Calculated properties

crystal	symmetry	theory	remark	bulk modulus [GPa]
Ca₄PBiO	I4mm, tetragonal	DFT (PBEsol)	-	53
ScSbO₄	P2/c, monoclinic	DFT (PBEsol)	-	172
TaLuN₂O	Ima2, orthorhombic	DFT (PBEsol)	-	230
GaInZnSeS₂Te	P1, triclinic	DFT (PBEsol)	-	39
Cu₂Hf₂Si₂AsP	P4mm, tetragonal	HSE06 hybrid DFT	-	140
Al₄CoRh₂	R-3m, rhombohedral	DFT (PBEsol)	-	166
Co₃La₂Ge	R-3m, rhombohedral	PET-OMat-S (machine-learned potential)	-	97
Al₃ZnLa₂	R-3m, rhombohedral	PET-MAD-S 1.6 (machine-learned potential)	-	57
Hf₃MgN	Pm-3m, cubic	DFT (PBEsol)	-	146
GaCuZr	F-43m, cubic	PET-OMat-S (machine-learned potential)	-	110
ordered Sc₀.₆Ga₀.₄N	C2/m, monoclinic	PET-MAD-S 1.6 (machine-learned potential)	-	214
AsSe₄SF	P1, triclinic	HSE06+D3(BJ)	-	15
AsSeCl	P6₃mc, hexagonal	PET-MAD-S 1.6+D3(BJ) (machine-learned potential)	-	29
LaCoNiAs2	I-4m2	MACE-MPA-0 (machine-learned potential)	-	101
Fr₂AsIBr₄	I4mm, tetragonal	HSE06 hybrid DFT	-	8
ZnRbP	P4/nmm, tetragonal	PET-OMat-S (machine-learned potential)	-	24
Pb₂MgSSe₂	Cmc2₁, orthorhombic	PET-MAD-S 1.6 (machine-learned potential)	-	28
Cd6Se3TeS2	P31m	HISS	-	55
SnLu₂N	R-3m, rhombohedral	DFT (PBEsol)	-	111
ordered Cu₃Se₀.₅S₁.₅	R3, rhombohedral	MACE-MPA-0 (machine-learned potential)	-	59
Mo₃Ta₅	Im-3m, cubic	DFT-LDA	-	246
AlGeO₃	P-31m, trigonal	MACE-MPA-0 (machine-learned potential)	-	142
SnMgBaSe₄	P4/nbm, tetragonal	DFT (PBEsol)	-	24
P₂SSe₂	C2/m, monoclinic	DFT-LDA	doubtful: it relaxed to a cell whose proportions differ from the given one's by over 8%	44